Calculated properties

Crystal & Symmetry & Case & Theory & Remark & Result \\
\hline
H_ad on the Si-terminated NbSi$_2$(10$\bar{1}$2) slab already bearing 7.8 CH$_3$ adsorbates per nm² & - & cell cross-section 1.53 nm^2 & rev-vdW-DF2 & the surface itself rearranges; may include a further rebuilding of the surface & net adsorbate charge (Bader partitioning of the electron density) -0.65 e; adsorption-induced work function change -0.20 eV; highest-frequency harmonic mode of the adsorbate 1503 cm⁻¹ \\
ordered Hf$_{0.5}$Zr$_{0.5}$O$_2$ & Pc & interstitial nitrogen atom (N$_{i}$), M$_{tot}$ = 1 μ_B at q = +4, M$_{tot}$ = 0 μ_B at q = +3, metastable state at q = +4 & HSE06 & one charge is never the lowest (negative U); the host also self-traps holes; from an extrapolated curve; such barriers missed their lab check, and real ones can be far lower & classical hole capture barrier at charge +3 from the configuration coordinate diagram 0.20 eV; nonradiative hole capture barrier in the Marcus approximation, charge state +3 before capture 0.21 eV \\
wurtzite AlN & P6$_3$mc & iron substituting for aluminum (FeAl), charge 0, spin 5/2, about C3v symmetry, nucleus: Al with 4 N at 1.88 to 1.90 Å, 3.12 Å from the atom with the most spin, mean of 9 alike & r²SCAN on HSE06 geometries & - & ²⁷Al nuclear quadrupole coupling constant (NQCC) 1.74 MHz; integrated spin magnetization in the atom's Voronoi volume 0.011 electrons \\
amorphous Ga-Zn oxide (Ga:Zn = 1:2) & - & Ga atom (with a share of the trapped electrons; neighbours O at 1.86, 1.89 and 1.94 Å; nearest metal Ga at 2.47 Å; 3.79 Å from the defect) at interstitial H (charge -1; as a hydroxyl; nearest metals Zn at 2.4 Å, Zn at 2.5 Å, Ga at 2.6 Å, Zn at 2.7 Å and Ga at 3.2 Å) & r2SCAN & such values missed their lab check; a learned potential made the glass; the structure isn't a minimum in HSE06; metals trap two of the electrons, and in HSE06 such forms are almost never as stable as charge +1; includes a lasting rearrangement of the glass & ⁷¹Ga C_Q -21.0 MHz; η$_Q$ 0.24 \\